First-principles data

ωB97M-V//r²SCAN+rVV10 predicts that the ligand transfer F* + Si(CH3)4 → CH3* + SiF(CH3)3, which hands CH3 to a top Sc atom (originally bonded to 5 F) on ScF3(100) at its fivefold site (1.62 nm² cell) (remark: not checked against measurements; the product has a lower form) has a reaction energy (from the separated reactants to the separated products) of 1.59 eV and a desorption energy of the gaseous product of 1.54 eV.
rev-vdW-DF2 predicts that Ni–ring bond cleavage on Si-terminated NiSi2(111) (Ni(cyclo[C(CHCH3)CHCHCHCH])* → Ni* + cyclo[C(CHCH3)CHCHCHCH]*) (remark: this method puts whole depositions too far uphill; a bond is so stretched that an adsorbate may be little more than its pieces) has a reaction energy (each species adsorbed separately) of 0.05 eV.
rev-vdW-DF2 on r²SCAN+rVV10 geometries gives the reaction Ge-O + HF → Ge-F + H-O of one molecule with one Ge-O bond in amorphous GeO2 (at one 1.75 Å bond picked as typical, with the attacked Ge bonded to 4 O, and the leaving O to 2 Ge at an angle of 132° to the bond) (remark: the same calculation in r2SCAN+rVV10 missed its lab check on reaction energies; a learned potential made the glass; the attacked bond doesn't fully break) a reaction energy (from the free gas and the empty glass, negative if favourable) of -0.08 eV.
HSE06-D3(BJ)//r²SCAN+rVV10 gives the reaction Ru(PhEt)(Et-chd) → Ru(PhEt)* + Et-chd (Ru(PhEt)(Et-chd) = (1-ethyl-1,4-cyclohexadiene)(ethylbenzene)ruthenium) on a-TiO2 (4.1 OH/nm²) (A = 1.46 nm² per cell) (remark: not checked against measurements; its electronic state is in doubt; may be too low, as electrons probably enter the slab's coarsely sampled conduction band; one patch of a glass that a learned potential made) a reaction energy (from the separated reactants to the separated products) of 0.17 eV.
rev-vdW-DF2//r²SCAN+rVV10 gives the etch step (*Si)SiCl3 + HCl(g) → *SiH + SiCl4(g) (HCl breaking the last Si-Si back bond; once the site has reacted with 2 Cl2) on Si0.5Ge0.5(100)-(2×1), with one Cl on each dimer atom (surface area of 1.22 nm² per cell) (remark: not checked against measurements; includes the strain of a crowded layer; one random arrangement of the alloy; other bonds change too) a reaction energy (from the separated reactants to the separated products) of -2.56 eV, a reaction energy (from the separated reactants to the adsorbed products, before desorption) of -2.84 eV and a desorption energy of the gaseous product of 0.28 eV.
optB88-vdW//rev-vdW-DF2 predicts that CH3CH(ads) → CH3C(ads) + H(ads) on Al3Sc(111) with mixed Al/Sc termination (remark: not checked against measurements) has a reaction energy (each species adsorbed separately) of 0.47 eV.
RPBE//rev-vdW-DF2 predicts that the surface reaction SiCl2I_ads → SiCl2_ads + I_ads on tetragonal MoSi2(110) terminated by both Mo and Si atoms (remark: not checked against measurements) has a reaction energy (each species adsorbed separately) of -0.12 eV.
optB88-vdW//rev-vdW-DF2 gives hydrogen transfer from adsorbed SiH2OC(CH3)(CHC(CH3)(O)) to the Ru/Si-terminated (110) surface of CsCl-structured RuSi (forming SiHOC(CH3)(CHC(CH3)(O))* + H*) (remark: not checked against measurements) a reaction energy (each species adsorbed separately) of 0.18 eV.
optB88-vdW//rev-vdW-DF2 predicts that the reaction HN(CH3)2* → N(CH3)2* + H* on Si-terminated ZrSi2(021) (axes c < a < b) (remark: not checked against measurements) has a reaction energy (each species adsorbed separately) of -0.95 eV.
optB88-vdW//rev-vdW-DF2 gives the reaction step Ta(NH)Cl3(ad) → Ta(HCl)NCl2(ad) over ε-TaN(10-11) with nitrogen termination (remark: this method puts whole depositions too far uphill) a reaction energy (each species adsorbed separately) of 1.65 eV.
rev-vdW-DF2//r²SCAN+rVV10 predicts that the reaction O-H* + SiMe2(NMe2)2 → O-SiMe2(NMe2)* + HNMe2 (SiMe2(NMe2)2 = bis(dimethylamino)dimethylsilane) on a-Al2O3 (7.2 OH/nm²) (A = 1.11 nm² per cell) (remark: not checked against measurements; one patch of a glass that a learned potential made; the gaseous product is hardly bound there; the slab has a lower form) has a reaction energy (from the separated reactants to the adsorbed products) of -0.58 eV.
RPBE//rev-vdW-DF2 gives the splitting of adsorbed Si2H6 into adsorbed SiH3SiH2 and one hydrogen adatom on Si-terminated CoSi2(111) with silicon predeposited at an areal density of 16.1 atoms/nm² (in-plane cell area 1.12 nm²) (remark: not checked against measurements) a reaction energy (each species adsorbed separately) of -0.88 eV.
rev-vdW-DF2 predicts that the reaction CHOH* → HCO* + H* on Co(0001) (remark: not checked against measurements) has a reaction energy (each species adsorbed separately) of -0.52 eV.
RPBE//rev-vdW-DF2 predicts that *CH3CH(CH3)O → *CH3CHCH3 + *O on C54-TiSi2(111) (Si-terminated) (remark: not checked against measurements) has a reaction energy (each species adsorbed separately) of -0.61 eV.
rev-vdW-DF2//r²SCAN+rVV10 gives the reaction O-H* + RuCpEt(CO)2 → O-Ru(C5H5)(CO)2* + C2H6 (RuCpEt(CO)2 = dicarbonyl(cyclopentadienyl)(ethyl)ruthenium) on O-covered TiN(111) (1 ML O in the sites the next N layer would occupy), 1/3 of the O carrying H (A = 0.93 nm² per cell) (remark: not checked against measurements) a reaction energy (from the separated reactants to the separated products) of -0.80 eV.
HSE06-D3(BJ)//r²SCAN+rVV10 predicts that the reaction [CH3O3S]* + MoO2Cl2 → Cl* + [CH3O3S]MoO2Cl at a full inhibitor layer of methanesulfonic acid (bound by MeSO3H + OH* → CH3SO3* + H2O; 3.4 per nm²) on a-SiO2 (4.1 OH/nm²) (A = 1.45 nm² per cell) (remark: not checked against measurements; one patch of a glass that a learned potential made; the slab has a lower form) has a reaction energy (from the separated reactants to the adsorbed products) of -0.11 eV and a reaction energy (from the separated reactants to the separated products) of 0.72 eV.